Crystal & Symmetry & System & Theory & Result \\
\hline
NbWS4 & Cm & sheet, 2 layers & r2SCAN+D3(BJ) & nearest-neighbor distance averaged over all atoms 2.417 Å; out-of-plane distance between the outermost atoms 9.188 Å; average layer-to-layer distance 6.058 Å \\
LaAgPb & - & (11$\bar{2}$0)-oriented slab, about 7 Å thick, with gold in place of the outermost silver & DFT-PBEsol & nearest-neighbor distance averaged over all atoms 2.955 Å; out-of-plane distance between the outermost atoms 5.405 Å; nearest-neighbor distance between a substituted site and the rest of the film 2.894 Å \\
La6C2N & C2/m & (010) surface, 7.3 Å film & DFT-PBEsol & nearest-neighbor distance averaged over all atoms 2.374 Å; vertical distance between the film's topmost and bottommost nuclei 5.749 Å; minimum interatomic distance 2.224 Å \\
KInS & Cmcm & (001) surface, 12.0 Å film & DFT-r2SCAN & nearest-neighbor distance averaged over all atoms 2.776 Å; vertical distance between the film's topmost and bottommost nuclei 9.387 Å; minimum interatomic distance 2.598 Å \\
SrZrPI & R3m, No. 160 & (11$\bar{2}$0) surface plane, 4.0 Å thick film & DFT-r2SCAN & nearest-neighbor distance averaged over all atoms 2.731 Å; vertical distance between the film's topmost and bottommost nuclei 3.092 Å; minimum interatomic distance 2.529 Å \\
Rb2TeCl2Br4 & I4/m & (101) surface, 18.3 Å film & DFT-r2SCAN & nearest-neighbor distance averaged over all atoms 2.818 Å; vertical distance between the film's topmost and bottommost nuclei 15.79 Å; minimum interatomic distance 2.552 Å \\
Cd$_2$GeSe$_4$ & I$\bar{4}$2m, No. 121 & (101) surface plane, 21.0 Å thick film & DFT-HSE06 & nearest-neighbor distance averaged over all atoms 2.436 Å; vertical distance between the film's topmost and bottommost nuclei 20.00 Å; minimum interatomic distance 2.309 Å \\
Ni5Cu6 & C2/m & (100) surface, 12.2 Å film & DFT-r2SCAN & nearest-neighbor distance averaged over all atoms 2.436 Å; vertical distance between the film's topmost and bottommost nuclei 11.38 Å; minimum interatomic distance 2.374 Å \\
SrInBF$_6$ & P1, No. 1 & isolated sheet, 2 layers thick & rVV10 & nearest-neighbor distance averaged over all atoms 1.813 Å; out-of-plane distance between the outermost atoms 11.67 Å; average layer-to-layer distance 7.078 Å \\
Ti$_2$WMoC$_4$ & C2/m, No. 12 & (010) surface plane, 7.6 Å thick film & DFT-r2SCAN & nearest-neighbor distance averaged over all atoms 2.084 Å; vertical distance between the film's topmost and bottommost nuclei 6.227 Å; minimum interatomic distance 2.003 Å \\
Y2Au2Bi & P4/mbm & (100) surface, 11.8 Å film & DFT-r2SCAN & nearest-neighbor distance averaged over all atoms 2.956 Å; vertical distance between the film's topmost and bottommost nuclei 10.25 Å; minimum interatomic distance 2.847 Å \\
Ti$_2$V$_2$C$_3$ & C2/m, No. 12 & (001) surface plane, 4.9 Å thick film & DFT-PBEsol & nearest-neighbor distance averaged over all atoms 1.989 Å; vertical distance between the film's topmost and bottommost nuclei 3.281 Å; minimum interatomic distance 1.908 Å \\
NbNiCuAl & F$\bar{4}$3m, No. 216 & (110) surface plane, 6.3 Å thick film & DFT-r2SCAN & nearest-neighbor distance averaged over all atoms 2.482 Å; vertical distance between the film's topmost and bottommost nuclei 4.870 Å; minimum interatomic distance 2.401 Å \\
GeSb$_2$Te$_4$ & R$\bar{3}$m, No. 166 & (10$\bar{1}$1) surface plane, 3.7 Å thick film & DFT-PBEsol & nearest-neighbor distance averaged over all atoms 2.880 Å; vertical distance between the film's topmost and bottommost nuclei 3.943 Å; minimum interatomic distance 2.834 Å \\
Ca$_2$HgSn & Fm$\bar{3}$m, No. 225 & (110) surface plane, 10.7 Å thick film & DFT-r2SCAN & nearest-neighbor distance averaged over all atoms 3.246 Å; vertical distance between the film's topmost and bottommost nuclei 8.135 Å; minimum interatomic distance 3.200 Å \\
Y$_3$Pd$_2$Zn & P$\bar{3}$m1, No. 164 & (10$\bar{1}$0) surface plane, 8.5 Å thick film & DFT-r2SCAN & nearest-neighbor distance averaged over all atoms 2.842 Å; vertical distance between the film's topmost and bottommost nuclei 7.165 Å; minimum interatomic distance 2.728 Å \\
Zr$_2$MnRh & P4/mmm, No. 123 & (110) surface plane, 11.3 Å thick film & DFT-PBEsol & nearest-neighbor distance averaged over all atoms 2.702 Å; vertical distance between the film's topmost and bottommost nuclei 9.167 Å; minimum interatomic distance 2.633 Å \\
La$_3$Ni$_2$Si$_3$ & Cmcm, No. 63 & (010) surface plane, 10.9 Å thick film & DFT-r2SCAN & nearest-neighbor distance averaged over all atoms 2.620 Å; vertical distance between the film's topmost and bottommost nuclei 9.726 Å; minimum interatomic distance 2.343 Å \\
BiSb$_3$Se$_4$Te$_2$ & Cm, No. 8 & isolated sheet, number of layers: 1 & r2SCAN+D3(BJ) & nearest-neighbor distance averaged over all atoms 2.813 Å; out-of-plane distance between the outermost atoms 7.256 Å; unit-cell parameter a 4.114 Å; b 7.171 Å \\
ScTa$_2$Ru & Immm, No. 71 & (010) surface plane, 4.5 Å thick film & DFT-r2SCAN & nearest-neighbor distance averaged over all atoms 2.618 Å; vertical distance between the film's topmost and bottommost nuclei 2.904 Å; minimum interatomic distance 2.611 Å \\
TiNb$_2$Mo & Fm$\bar{3}$m, No. 225 & (110) surface plane, 6.8 Å thick film & DFT-r2SCAN & nearest-neighbor distance averaged over all atoms 2.736 Å; vertical distance between the film's topmost and bottommost nuclei 4.602 Å; minimum interatomic distance 2.645 Å \\
Ni$_2$AuGa & - & (100)-oriented slab, roughly 9 angstroms thick, using the ordered phase's crystallographic axes, outermost nickel atoms replaced by cobalt & DFT-PBEsol & nearest-neighbor distance averaged over all atoms 2.444 Å; out-of-plane distance between the outermost atoms 8.023 Å; nearest-neighbor distance between a substituted site and the rest of the film 2.370 Å \\
LaIrAl$_3$ & I4mm, No. 107 & (100) surface plane, 4.3 Å thick film & DFT-r2SCAN & nearest-neighbor distance averaged over all atoms 2.534 Å; vertical distance between the film's topmost and bottommost nuclei 3.466 Å; minimum interatomic distance 2.437 Å \\
Pt3SSe2Te3 & Cm & sheet, 1 layer & r2SCAN+rVV10 & nearest-neighbor distance averaged over all atoms 2.551 Å; out-of-plane distance between the outermost atoms 2.834 Å; unit-cell parameter a 3.803 Å; b 19.75 Å \\
ThN & - & (001)-oriented slab, about 13 Å thick, with scandium in place of the outermost thorium & DFT-PBEsol & nearest-neighbor distance averaged over all atoms 2.248 Å; out-of-plane distance between the outermost atoms 9.655 Å; nearest-neighbor distance between a substituted site and the rest of the film 2.068 Å \\
Nb$_2$CuC & P6$_3$/mmc, No. 194 & (11$\bar{2}$0) surface plane, 4.7 Å thick film & DFT-r2SCAN & nearest-neighbor distance averaged over all atoms 2.164 Å; vertical distance between the film's topmost and bottommost nuclei 3.026 Å; minimum interatomic distance 2.045 Å \\
Cs2TaBr6 & P-3m1 & (0001) surface, 6.3 Å film & DFT-r2SCAN & nearest-neighbor distance averaged over all atoms 2.826 Å; vertical distance between the film's topmost and bottommost nuclei 2.979 Å; minimum interatomic distance 2.571 Å \\
ScNbRuRh & F$\bar{4}$3m, No. 216 & (110) surface plane, 8.9 Å thick film & DFT-r2SCAN & nearest-neighbor distance averaged over all atoms 2.630 Å; vertical distance between the film's topmost and bottommost nuclei 7.333 Å; minimum interatomic distance 2.515 Å \\
SrCaInN & Cmcm, No. 63 & (001) surface plane, 7.4 Å thick film & DFT-r2SCAN & nearest-neighbor distance averaged over all atoms 2.562 Å; vertical distance between the film's topmost and bottommost nuclei 5.424 Å; minimum interatomic distance 2.375 Å \\
CoPtCuAl$_5$ & - & (110)-oriented slab, about 8 Å thick, with nickel in place of the outermost aluminum & DFT-PBEsol & nearest-neighbor distance averaged over all atoms 2.388 Å; out-of-plane distance between the outermost atoms 7.111 Å; nearest-neighbor distance between a substituted site and the rest of the film 2.313 Å \\
GaBAs$_2$ & P3m1, No. 156 & (11$\bar{2}$0) surface plane, 14.6 Å thick film & DFT-HSE06 & nearest-neighbor distance averaged over all atoms 2.159 Å; vertical distance between the film's topmost and bottommost nuclei 13.76 Å; minimum interatomic distance 2.025 Å \\
NbV2C & Cmcm & (010) surface, 8.8 Å film & DFT-r2SCAN & nearest-neighbor distance averaged over all atoms 2.243 Å; vertical distance between the film's topmost and bottommost nuclei 7.773 Å; minimum interatomic distance 2.184 Å \\